{"formula": "amorphous Al2O3 with 7.2 OH per nm²", "case": "band of the bend of OH bonded to three Al (the lower in wavenumber of 2 such; one mode per cell) at the reacting site before the step O-H* + HfCl4 → O-HfCl3* + HCl, 1.1 nm² cell", "xc": "r²SCAN+rVV10", "remark": "such values missed their lab check in r2SCAN+rVV10; one small patch, and a learned potential made the glass; other bonds also changed, which the equation doesn't show", "harmonic wavenumber [cm-1]": 1128}
{"formula": "initially clean buckled-dimer Si(100)-p(2×2) with 13.5 F atoms added per nm²", "case": "one impact of a neutral 50 eV Ar atom, incident at 30° from the normal, on a line that passes 1.53 Å from F 1.0 Å above the top and 1.74 Å from F 0.9 Å above the top, slab at 0 K, depths below the host's highest atom, negative above it", "xc": "r²SCAN molecular dynamics", "remark": "one trajectory, not a mean", "total kinetic energy of the slab atoms after 0.8 fs [eV]": 0.00, "total kinetic energy of the slab atoms after 5 fs [eV]": 0.00, "total kinetic energy of the slab atoms after 9.2 fs [eV]": 0.01, "total kinetic energy of the slab atoms after 13.5 fs [eV]": 0.24, "total kinetic energy of the slab atoms after 17.9 fs [eV]": 1.43, "total kinetic energy of the slab atoms after 22.3 fs [eV]": 2.06}
{"formula": "one In atom on free-standing pristine monolayer h-BN, at 4% biaxial tension", "xc": "RPBE on r²SCAN+rVV10 geometries", "remark": "the same calculation in r2SCAN+rVV10 missed its lab check", "depth of the deepest binding site below the free-atom energy (positive if bound) [eV]": -0.09, "saddle-point energy for passing through, measured from the free-atom limit [eV]": 8.27}
{"formula": "decomposition of adsorbed NH2NH to adsorbed NH2 and adsorbed NH on the Ir(100) surface", "xc": "harmonic transition-state theory on optB88-vdW//rev-vdW-DF2", "remark": "the same calculation in rev-vdW-DF2 missed its lab check on barriers", "log10 k_fwd (s⁻¹) at 200 °C": 10.6, "log10 k_fwd (s⁻¹) at 300 °C": 11.1, "log10 k_fwd (s⁻¹) at 400 °C": 11.5, "log10 of the reverse rate constant in s⁻¹ at 300 °C, per site at unit coverages": -3.3}
{"formula": "Zr monomer at a close-packed step on Nb(110)", "xc": "r²SCAN+rVV10", "remark": "this method missed its lab check on barriers; the slab's magnetism may be an artefact", "Ea for hopping along the step foot [eV]": 0.283, "hopping barrier for interlayer transport down the step, measured from the upper-edge site [eV]": 1.309, "exchange barrier for interlayer transport down the step, measured from the upper-edge site [eV]": 0.528}
{"formula": "α-cristobalite SiO2(101) with 4.9 Cl per nm² and adsorbed CO", "case": "coverage 0.61 per nm², intact", "xc": "rev-vdW-DF2//r²SCAN+rVV10", "remark": "not checked against measurements", "E_ads (negative for stable adsorption) [eV]": -0.13}
{"formula": "short-circuited Ru(0001)/Hf0.5Zr0.5O2(001)/Ru(0001) capacitor with a polar Pca2_1 film", "case": "8 cation planes thick, ordered alloy, hcp Ru strained to fit the film, abrupt single-domain model, polarization counted from cubic fluorite, polarized from bottom to top, with one O vacancy in the outermost layer at the top interface, one per 79 Å², neutral cell, planes counted from the interface that the polarization points away from", "xc": "r²SCAN+rVV10", "remark": "not checked against measurements; the electrode is strained by up to 5.9%", "layer-resolved defect-induced band shift vs. EF (cation layer 7) [eV]": -0.12, "layer-resolved defect-induced band shift vs. EF (cation layer 8) [eV]": -0.08}
{"formula": "Rh(C2H3N3)(OH)(H2O)4²⁺ (aq)", "case": "octahedral, singlet, ligand bound by 1 ring N, protonated at ring N; ligand, in any protonation state: 1,2,4-triazole", "xc": "B3LYP-D4/C-PCM with no outer waters", "maximum harmonic frequency ω_max [cm-1]": 3796}
{"formula": "Hf1 O4 Si1", "sg": "I41/amd, no. 141", "case": "interstitial N atom (N_i)", "xc": "DFT-HSE06", "remark": "a lower state may be missing; the host's gap may be too narrow; this method missed its lab check", "E(−1/0) - E_VBM [eV]": 3.13, "E_CBM - E(−1/0) [eV]": 4.12, "E(−3/−1) - E_VBM [eV]": 4.85, "E_CBM - E(−3/−1) [eV]": 2.40}
{"formula": "zinc-blende GaAs", "sg": "F-43m", "case": "C on As's site next to a vacancy of As, net spin 1 μB at charge -1 and 0 μB at charge -2", "xc": "DD-r²SCAN", "remark": "one charge is never the lowest (negative U); the pair isn't bound at some charges; such values missed their lab check", "vertical electron photoionization energy of the defect in charge state -2 [eV]": 0.88, "Eem^vert (h⁺ capture, initial q = -2) [eV]": 0.47}
{"formula": "amorphous Ga-Zn-O with Ga:Zn = 1:2", "case": "Zn atom (neighbours O at 1.98 and 2.10 Å; H at 1.56 Å; nearest metal Zn at 2.71 Å; 1.56 Å from the defect) at an O vacancy with one H 2.6 Å away (charge -1; as H on metal; the missing O was bonded to 4 Zn; the metals nearest to the vacant site are Zn at 1.5 Å, Zn at 1.6 Å, Zn at 1.8 Å, Zn at 2.1 Å and Zn at 3.5 Å)", "xc": "HSE06 ΔSCF on r²SCAN geometries", "remark": "not checked against measurements; a learned potential made the glass; metals trap two of the electrons, and in HSE06 such forms are almost never as stable as charge +1; without the cell's charged background, about 0.2 eV higher per unit of positive charge", "Zn 2p binding energy relative to the average for zinc in the defect-free film [eV]": 0.01}
{"formula": "hydrogen-terminated germanium (111) with one Ge-H bond per top-layer atom", "case": "etch step (*Ge)GeH3 + HCl(g) → *GeH + GeH3Cl(g) (HCl breaking the last Ge-Ge back bond), 1.25 nm² cell", "xc": "r²SCAN+rVV10", "remark": "its k-points omit Γ, so the gap may be too wide", "calculated Eg of the thin slab before reaction, surface states included [eV]": 1.49, "calculated HOMO–LUMO gap of the thin slab at the transition state, including surface states [eV]": 1.47, "calculated electronic gap of the thin product slab (surface states included, no gas-phase products present) [eV]": 1.48}
{"formula": "amorphous oxide with a metal composition of In:Ga:Zn = 3:1:1", "case": "O atom (bonded to 1 In, 1 Ga and 1 Zn; 2.68 Å from the defect) at interstitial H (charge -1; as a hydroxyl; nearest metals Ga at 2.6 Å, Ga at 2.7 Å, In at 2.7 Å, In at 2.8 Å and In at 3.2 Å)", "xc": "LAK on r²SCAN geometries", "remark": "such values missed their lab check; a learned potential made the glass; metals trap two of the electrons, and in HSE06 such forms are almost never as stable as charge +1", "¹⁷O quadrupolar coupling constant C_Q [MHz]": 4.11}
{"formula": "Rh", "sg": "Fm-3m, no. 225", "case": "pair of substitutional copper (replacing rhodium) and interstitial carbon atoms, 108-site supercell, 3.32 Å apart, sharing 3 host neighbours, C beside 6 Rh", "xc": "DFT-r2SCAN", "remark": "not checked against measurements", "binding energy (positive for attraction) [eV]": 0.150}
{"formula": "reaction cyclo[CH2CH2CH2CHCH2CH2CHCH]* → cod* + H* on Al/Cu-terminated θ-CuAl2(101)", "case": "cod: 1,5-cyclooctadiene", "xc": "harmonic transition-state theory on rev-vdW-DF2", "remark": "this method missed its lab check on barriers; the barrier may be too low, as DFT didn't follow the whole path", "log10 k_fwd (s⁻¹) at 200 °C": 0.2, "log10 k_fwd (s⁻¹) at 300 °C": 2.5, "log10 k_fwd (s⁻¹) at 400 °C": 4.1, "log10 of the reverse rate constant in s⁻¹ at 300 °C, per site at unit coverages": 5.8}
{"formula": "Al8SbAs7", "sg": "F-43m", "case": "S on As's site, an ordered alloy, on the 24g site with 4 Al neighbours at a mean 2.47 Å", "xc": "DD-RSH-CAM", "d_min(S–Al), q = +1 [Å]": 2.45, "off-center displacement of S (charge state +1) [Å]": 0.01}
{"formula": "one adsorbed zirconium atom at a step with a triangular microfacet (B type) on the (111) surface of gold", "xc": "transition-state theory on r²SCAN+rVV10", "remark": "this method missed its lab check on barriers; the prefactor is assumed, and may be tenfold off; only a scale, as the barrier is under 3 kT", "single-path rate of terrace migration by hopping at 100 °C [s⁻¹]": 5.4e+11, "single-path rate of terrace migration by hopping at 250 °C [s⁻¹]": 1.6e+12, "single-path rate of terrace migration by hopping at 400 °C [s⁻¹]": 3.2e+12}
{"formula": "the gas-phase protolysis In(CH3)2F + HF → In(CH3)F2 + CH4", "xc": "transition-state theory with Eckart tunneling on r²SCAN-D4//ωB97X-D3(BJ)", "remark": "the same calculation in ωB97M-V missed its lab check on rates", "log10 of the high-pressure-limit rate constant (cm³ molecule⁻¹ s⁻¹) at 100 °C": -14.6, "log10 of the high-pressure-limit rate constant (cm³ molecule⁻¹ s⁻¹) at 200 °C": -14.2, "log10 of the high-pressure-limit rate constant (cm³ molecule⁻¹ s⁻¹) at 300 °C": -13.9, "log10 of the high-pressure-limit rate constant (cm³ molecule⁻¹ s⁻¹) at 400 °C": -13.7}
{"formula": "SiH2F2(ads) → SiHF2(ads) + H(ads) on clean Si-terminated ZrSi2(021), axes c < a < b", "xc": "harmonic transition-state theory on optB88-vdW//rev-vdW-DF2", "remark": "the same calculation in rev-vdW-DF2 missed its lab check on barriers; DFT didn't follow the whole path", "log10 k_fwd (s⁻¹) at 200 °C": 9.6, "log10 k_fwd (s⁻¹) at 300 °C": 10.0, "log10 k_fwd (s⁻¹) at 400 °C": 10.3, "log10 of the reverse rate constant in s⁻¹ at 300 °C, per site at unit coverages": 1.3, "log10 of the fraction of gas-phase collisions with the surface that lead to reaction at 300 °C": -3.1}
{"formula": "m-ZrO2", "case": "Ca substitutional on Zr adjacent to an O vacancy (CaZr–VO), charge -1, spin 1/2, on the O site with 3 Zr at a mean 2.09 Å, about C1 symmetry, nucleus: O with 4 Zr at 2.16 to 2.27 Å, 2.21 Å from the atom with the most spin", "xc": "PBEsol on HSE06 geometries", "isotropic ¹⁷O hyperfine constant A_iso [MHz]": -5.64, "¹⁷O dipolar hyperfine coupling T (A∥ = a_iso + 2T) [MHz]": -1.45, "oxygen-17 quadrupole coupling constant (QCC) [MHz]": -0.53, "Voronoi atomic spin population ρ [electrons]": 0.011}
{"formula": "H_i defect in amorphous In-Zn oxide, cation ratio In:Zn = 1:2", "case": "156-atom sample no. 7, Fermi level at the conduction band minimum, against ½H2", "xc": "DFT-r2SCAN", "remark": "a learned potential made the glass; the activation energy is too high, to judge by measurements; corrected for the glass's own relaxation", "combined formation (lowest) and long-range migration energy, E_f + Eb, in the +1 charge state [eV]": -0.44}
{"formula": "2H-MoS2", "sg": "P63/mmc", "case": "O on S's site next to W on Mo's site, 2H polytype, at the measured lattice, charge 0, atom: Mo with 1 O at 2.08 Å and 5 S at 2.39 to 2.41 Å, 2.1 Å from the defect", "xc": "r²SCAN ΔSCF", "remark": "such values missed their lab check, which had only other elements", "Mo 3d core-level shift relative to the perfect crystal [eV]": 0.22, "initial-state Mo 3d binding-energy shift with respect to the pristine crystal [eV]": 0.23, "screening contribution to the Mo 3d binding-energy shift with respect to the pristine crystal [eV]": -0.01}
{"formula": "N6 Ta5", "sg": "P63/mcm, no. 193", "case": "Ga substitutional on N (GaN)", "xc": "RPBE on r²SCAN geometries", "remark": "not checked against measurements", "Ga impurity formation energy, referenced to bulk Ga and N2 [eV]": 4.10}
{"formula": "amorphous oxide with a metal composition of In:Ga:Zn = 3:1:2", "case": "In atom (bonded to 5 O; 3.59 Å from the defect) at interstitial H (charge -1; as H on metal; nearest metals In at 1.8 Å, Zn at 2.0 Å, Ga at 2.7 Å, In at 2.8 Å and Zn at 2.9 Å)", "xc": "HSE06 on r²SCAN geometries", "remark": "such values missed their lab check, which had only other elements; a learned potential made the glass; usually not the lowest form at this charge; includes a lasting rearrangement of the glass", "indium-115 quadrupolar coupling C_Q [MHz]": 141}